DFT results

TaNbCSn (space group P-3m1) by PBEsol+SOC -> DOS near E_F (about ±0.2 eV) 0.418 states/eV per atom
SnAg₂BeTe₄ (space group I-42m) by PBEsol -> DOS near E_F (about ±0.2 eV) 0.198 states/eV per atom, modulus of rigidity (Hill average) 16.02 GPa, VRH-averaged elastic modulus E 43.33 GPa, elastic stiffness c11 60.38 GPa, elastic stiffness c12 41.92 GPa, elastic stiffness c13 42.19 GPa
SnNbS₂Se₂ (space group P-3m1) by SG4 -> DOS near E_F (about ±0.2 eV) 0.373 states/eV per atom
CaCd5 (space group P6/mmm), on the lattice of CaAu5 by WC -> DOS near E_F (about ±0.2 eV) 0.346 states/eV per atom
PdRu₃Y₄ (space group P4/mmm) by PBEsol -> DOS near E_F (about ±0.2 eV) 0.504 states/eV per atom, modulus of rigidity (Hill average) 47.64 GPa, VRH-averaged elastic modulus E 126.2 GPa, elastic stiffness c11 181.8 GPa, elastic stiffness c12 99.36 GPa, elastic stiffness c13 79.52 GPa
Ca3AuN (space group Pm-3m), +2.4% uniaxial strain along [001], other dimensions held by PBEsol -> DOS near E_F (about ±0.2 eV) 0.516 states/eV per atom, energy difference ΔE with respect to the unstrained lattice 4.391 meV atom⁻¹, σ_uniaxial (tensile > 0) 2.561 GPa
Ni₂TaHf₃ (space group Fmm2) by r²SCAN+rVV10 -> DOS near E_F (about ±0.2 eV) 0.799 states/eV per atom
P₄SeTe₅ (space group C2/m) by HSE06 (remark: doubtful) -> DOS near E_F (about ±0.2 eV) 0.300 states/eV per atom
RhKF₆ (space group R-3), external pressure of 20 GPa by PBEsol -> DOS near E_F (about ±0.2 eV) 0.623 states/eV per atom, DOS spin polarization near E_F -98.57 %, largest single-site spin moment (m_max) 0.967 μ_B
KBaTa2O6 (space group Fm-3m) by LDA -> DOS near E_F (about ±0.2 eV) 0.164 states/eV per atom
Al₂NiTi (space group Cmcm), in the ScNiAl₂ lattice by LDA -> DOS near E_F (about ±0.2 eV) 0.680 states/eV per atom
Ga₂Pd₄ZrSc (space group P-6m2) by r²SCAN -> DOS near E_F (about ±0.2 eV) 0.604 states/eV per atom
Zn₃PbSe₂Te₂ (space group Cm) by LDA -> DOS near E_F (about ±0.2 eV) 0.218 states/eV per atom
Sr2CuO4 (space group I4/mmm) by PBEsol -> DOS near E_F (about ±0.2 eV) 0.590 states/eV per atom
Ni₂Rh₃ (space group C2/m) by r²SCAN -> DOS near E_F (about ±0.2 eV) 1.525 states/eV per atom
Ir₃Mg (space group Imm2), external pressure of 12 GPa by r²SCAN -> DOS near E_F (about ±0.2 eV) 0.413 states/eV per atom, average band velocity magnitude at E_F 6.168 10⁵ m/s